Simulation summary

| Formula | System | Functional | Electron work function [eV] |
|---|---|---|---|
| NaBi | thin film exposing the (110) face, about 7 Å thick ({100} on the underlying cubic axes) | DFT (PBE) | 3.8 |